Simulation summary

[r2SCAN meta-GGA] Al3Ir2NiTi2Hf in Amm2, no. 38: Hf 5d partial density of states at the Fermi level per eV per Hf atom = 0.18, Ti 3d partial density of states at the Fermi level per eV per Ti atom = 0.22, Ni 3d partial density of states at the Fermi level per eV per Ni atom = 0.20, Ir 5d partial density of states at the Fermi level per eV per Ir atom = 0.069, Al 3p partial density of states at the Fermi level per eV per Al atom = 0.12
[r2SCAN meta-GGA] Al6Ca2Sr in P6/mmm, no. 191: formation energy per atom = -0.3 eV/atom
[r²SCAN+rVV10] CeTl4S4 in C2/m, no. 12: formation energy relative to the convex hull = 0.0 meV per atom, cohesive energy (E_coh) = 3.90 eV/atom, ρ_calc = 7.21 g/cm3, E_form (SOC) = -0.953 eV/atom
[r²SCAN+U+rVV10] ordered TiI1.5Br0.5 in Pmn2_1, no. 31: in-plane me* = 3.1 m₀, density of states effective mass for electrons = 4.3 m₀, CB effective density of states at room temperature = 2.2e+20 cm⁻³, ΔE to next CB (same spin) = 0.01 eV, mh = 7.7 m₀, in-plane mh* = 5.2 m₀